Computed values

r2SCAN+rVV10 run on BaGaSn [P3m1] finished: width of the photon-energy range with indefinite permittivity = 0.00 eV, C* (CIE L*C*h) = 11, L* = 70, red–green coordinate a* = 11, b* color value (+ yellow, − blue) = 0.00, smallest principal value of ħω_p = 3.03 eV
r2SCAN meta-GGA run on AuGa [P213] finished: width of the photon-energy range with indefinite permittivity = 0.00 eV, C* (CIE L*C*h) = 2, L* = 94, red–green coordinate a* = -2, b* color value (+ yellow, − blue) = -1, smallest principal value of ħω_p = 8.29 eV
r2SCAN meta-GGA run on Y-Pt-In compound Y2Pt2In [P4/mbm] finished: width of the photon-energy range with indefinite permittivity = 0.00 eV, C* (CIE L*C*h) = 4, L* = 77, red–green coordinate a* = 0.00, b* color value (+ yellow, − blue) = 4, smallest principal value of ħω_p = 4.25 eV
r2SCAN meta-GGA run on scandium ruthenium carbide (ScRu3C) [Pm-3m] finished: width of the photon-energy range with indefinite permittivity = 0.00 eV, C* (CIE L*C*h) = 7, L* = 75, red–green coordinate a* = 0.00, b* color value (+ yellow, − blue) = -7, smallest principal value of ħω_p = 4.36 eV
r2SCAN meta-GGA run on calcium magnesium boride (CaMg7B2) [P3m1] finished: width of the photon-energy range with indefinite permittivity = 0.00 eV, C* (CIE L*C*h) = 2, L* = 94, red–green coordinate a* = 0.00, b* color value (+ yellow, − blue) = 2, smallest principal value of ħω_p = 3.17 eV
r2SCAN meta-GGA run on thorium bismuth telluride (ThBi4Te) [P4/nmm] finished: width of the photon-energy range with indefinite permittivity = 1.47 eV, C* (CIE L*C*h) = 4, L* = 83, red–green coordinate a* = 0.00, b* color value (+ yellow, − blue) = 4, smallest principal value of ħω_p = 0.78 eV
r2SCAN meta-GGA run on Zr-Au-In compound Zr2Au2In [P4/mbm] finished: width of the photon-energy range with indefinite permittivity = 0.00 eV, C* (CIE L*C*h) = 1, L* = 78, red–green coordinate a* = -1, b* color value (+ yellow, − blue) = 1, smallest principal value of ħω_p = 2.90 eV
r2SCAN meta-GGA run on LiSr2Mg3 [P63/mmc] finished: width of the photon-energy range with indefinite permittivity = 0.00 eV, C* (CIE L*C*h) = 18, L* = 91, red–green coordinate a* = -3, b* color value (+ yellow, − blue) = 17, smallest principal value of ħω_p = 3.86 eV